Computed values

compound & symmetry & theory & result \\
\hline
YZrN2 & R-3m & r2SCAN & negative of the ratio of the real to the imaginary part of the permittivity at 633 nm 3.74; power reflection coefficient at 633 nm 81 %; luminous transmittance T$_{lum}$ at a film thickness of 10 nm 90 % \\
Sc$_2$HfSe$_4$ & C2/m & r2SCAN+rVV10 & negative of the ratio of the real to the imaginary part of the permittivity at 633 nm 0.00; power reflection coefficient at 633 nm 22 %; light transmittance τ$_v$ of a layer of thickness 200 nm under daylight illumination 4 %; ΔR between polarizations at 633 nm 8 points \\